First-principles data

SevenNet-l3i5 (machine-learned potential) gives BaGeF₄ [P4/mmm] a mean atomic volume of 17 Å3/atom.

optB88-vdW predicts that ordered PbHf₀.₅Zr₀.₅O₃ [R3] has a mean atomic volume of 16 Å3/atom.

GFN1-xTB (tight binding) predicts that c-BAs (+2.25% shear strain between [110] and [001]) has a strain-induced change in total energy of 3.176 meV per atom and a shear stress τ of 3.457 GPa.

GGA-PBEsol gives RbGaSbH [P3m1] a bulk modulus B of 27 GPa.

SevenNet-0 (machine-learned potential) gives ordered Cd₀.₇₅Zn₀.₂₅Se₀.₂₅Te₀.₇₅ [R3m] (-2.25% biaxial strain in the (10-10) plane, other dimensions held) (remark: without LO-TO splitting) a highest optical phonon frequency at Γ of 200 1/cm.

r2SCAN meta-GGA predicts that Cs₃HF₂ [P3̄m1] has an enthalpy of formation of -2.0 eV atom⁻¹.

DFT-LDA predicts that ZrSe2I2 [C2/m] has a me* of 0.67 m₀.

HSE06 hybrid DFT predicts that Sr4Mg4SiGe3 [Pm] has an enthalpy of formation of -0.5 eV atom⁻¹.

r2SCAN meta-GGA predicts that Ir₂Fe₃Cr₃N₂ [Fmmm] (remark: doubtful: the run may have ended in a false, metastable or unconverged electronic or spin state) has a magnetic moment per atom of 1.7 μ_B/atom.

BEEF-vdW predicts that MnPdLaGe₂ [I4̄m2] (at 5 GPa) has a mean atomic volume of 19 Å3/atom.

GGA-PBEsol gives Ti3Ru4Cu [Pmmm] a min. optical phonon freq. at Γ (imag. as negative) of 80.55 1/cm, a λep of 0.422 and an electron mean free path at 300 K of 6.013 nm.

PET-OMAD-S (machine-learned potential) gives GaZn₂Rh₆Hf₃ [Immm] (at 15 GPa) a mean atomic volume of 14 Å3/atom.

HSE06 hybrid DFT predicts that MoInO4 [Cmmm] (remark: doubtful) has a me* of 1.26 m₀.

HSE12s gives 3R-NbSe₂ [R3m] (-1% biaxial strain in the (0001) plane) a mean density of states in a window of roughly ±0.2 eV centred on EF of 0.743 states/eV per atom and a Fermi-surface average of vF of 2.868 10⁵ m/s.

r2SCAN meta-GGA gives NbGaO₄ [I4̄] an enthalpy of formation of -2.4 eV atom⁻¹.

HSE06 hybrid DFT predicts that AuGeAs2 [C2/m] (at 20 GPa) has a min. optical phonon freq. at Γ (imag. as negative) of 58.99 1/cm.

r2SCAN meta-GGA predicts that Ti2IrSi5 [C222] has a mean density of states in a window of roughly ±0.2 eV centred on EF of 0.449 states/eV per atom.

r2SCAN meta-GGA gives AlAsS₄ [I4̄] an a-axis lattice constant of 5.694 Å, a unit-cell parameter c of 8.936 Å, a ρ_calc of 2.639 g cm⁻³ and a ⟨dNN⟩ of 2.195 Å.

r2SCAN+D4 gives ordered Cd₀.₇₅Zn₀.₂₅S₀.₇₅Te₀.₂₅ [P3m1] (-3% biaxial strain in the (0001) plane) a mean atomic volume of 25 Å3/atom.

GGA-PBEsol gives PbAg₂Br₄ [C2/m] (remark: without LO-TO splitting) a highest optical phonon frequency at Γ of 158 1/cm.

GGA-PBEsol predicts that Al₆NbTi [Cmmm] has a bulk modulus B of 123 GPa.

r2SCAN meta-GGA predicts that NiPd₂Ge₄ [R3̄m] has a mean density of states in a window of roughly ±0.2 eV centred on EF of 0.374 states/eV per atom.

MACE-MPA-0 (machine-learned potential) gives Cu₂CaSe₂ [P3̄m1] a mean atomic volume of 20 Å3/atom.

rev-vdW-DF2 predicts that 1T-SnS₂ (+2.4% uniaxial strain along [11-20], other dimensions held) has a strain-induced change in total energy of 4.504 meV per atom and a uniaxial stress (tension positive) of 2.653 GPa.

HSE06 hybrid DFT gives Ga₃B₄P₇ [I4̄m2] (at 3 GPa) a dilatation ΔV/V of -2.237 %.

DFT-LDA gives MgPbSe₂ [R3m] an enthalpy of formation of -0.7 eV atom⁻¹.

GGA-PBEsol predicts that Mo₂Ti [Cmcm] has a mean density of states in a window of roughly ±0.2 eV centred on EF of 0.825 states/eV per atom, a Hill shear modulus of 73.31 GPa, a VRH Young's modulus of 197.2 GPa, a polycrystalline Poisson's ratio ν (Hill average) of 0.345, an aggregate compressional wave velocity VP of 5.978 km/s and a speed of sound (shear waves, polycrystal) of 2.908 km/s.

r2SCAN+rVV10 predicts that PbSn₂GeSe₂Te₂ [Pm] has a calculated minimum direct band gap of 0.521 eV.

r2SCAN meta-GGA gives Sn3Si2Ge [Imm2] an enthalpy of formation of 0.1 eV atom⁻¹.

HSE06 hybrid DFT gives NiBaO₃ [P6₃mc] (-3% uniaxial strain along [11-20]) a calculated minimum direct band gap of 3.087 eV.

GGA-PBEsol predicts that TlSe-type InGaTe2 [I4/mcm] (at 4 GPa) (remark: without LO-TO splitting) has a highest optical phonon frequency at Γ of 220 1/cm.

r2SCAN meta-GGA predicts that HfGeO4 [Cmmm] (+1% biaxial strain in the (001) plane) has a longest O–neighbour distance in the first coordination sphere of 2.113 Å and an out-of-plane strain ε⊥ for the (001) orientation of -0.616 %.